Calculated properties

HSE06 hybrid DFT gives Sr2CaTaO6 (C2/m) a calculated least direct gap of 0.10 eV.

r2SCAN meta-GGA gives CoY7S5 (Cmcm) a largest spin moment within a sphere of 1.62 μB.

r²SCAN+U gives Cr2MnBiO8 (Cmmm) an interband ε2 (0.5 eV) of 10, an interband ε2 (0.75 eV) of 4.7, an interband ε2 (1 eV) of 2.8, an interband ε2 (1.25 eV) of 1.7, an interband ε2 (1.5 eV) of 1.4 and an interband ε2 (2 eV) of 3.1.

r2SCAN meta-GGA gives InZr2YN (P4/mmm) a field gradient Vzz (Y) of -9.60 ×10²¹ V/m², a field gradient's asymmetry (Y) of 0.00, a field gradient Vzz (Zr) of -18.2 ×10²¹ V/m², a field gradient's asymmetry (Zr) of 0.33, a quadrupole coupling size (Zr) of 77.4 MHz and a highest NQR line (Zr) of 22.7 MHz.

r²SCAN+rVV10 predicts that C2H3AgN4 (C2/c) has a hole mass (along b) of 1.6 m_e and a hole mass (along [101]) of 2.7 m_e.

r²SCAN+U predicts that V11NiSr2O22 (Pm) has a hole mass (at 4° from a) of 2.6 m_e, a hole mass (at 4° from the normal to the ab plane) of 8.0 m_e and a hole mass (along b) of 21 m_e.

r²SCAN+rVV10 predicts that Pb3Ge5Br16 (Cm) has an electrons per atom (filled shells, Br 4p) of 5.3 and a band centre from the valence band top (filled shells, Br 4p) of -2.14 eV.

r2SCAN meta-GGA gives Sn3FeHf5 (P63/mcm) a magnetisation of 0.078 T and a spin polarisation at Fermi level of -5 %.